Calculated properties

Y at the Σ11 symmetric tilt grain boundary of bcc Mo with boundary plane (332) and tilt axis [1-10] (Mo substitutional site, 2.5 Å off the boundary plane, 1 solute/0.93 nm²) was studied in DFT-r2SCAN (remark: this method missed its lab check), where its impurity segregation energy with respect to the substitutional position in bulk Mo (negative = attractive) equals -1.03 eV.